Q: What does r²SCAN give for V2Cr4Ge3C3 in C2/c?
A: The occupation n_3d per V atom is 3.9, the occupied V 3d band centre relative to E_F is -2.85 eV, the occupation n_3d per Cr atom is 5.1, the occupied Cr 3d band centre relative to E_F is -2.76 eV, the occupation n_4s per Ge atom is 1.4 and the occupied Ge 4s band centre relative to E_F is -9.17 eV.